Calculated properties

Calculations on the elementary step SiH(CH3)3* → Si(CH3)3* + H* on the Ru(0001) surface precovered by 3.1 Me-amd nm⁻² (1.59 nm² cell, Me-amd: N,N'-dimethylacetamidinate) with harmonic transition-state theory on RPBE//rev-vdW-DF2 (remark: the barrier may be too high, as the path starts above the reactants' lowest state; may be too fast, as any rise to the separated fragments isn't counted) yield a log10 of the reaction probability per collision from the gas (300 °C, if the layer doesn't block it) of -33.9.